Calculated properties

compound, case, functional, sphere-integrated magnetic moment of the topmost cobalt atoms [Bohr magnetons]
(110) α-cobalt dicyanamide surface, terminated by N over 2 C, r²SCAN, 2.53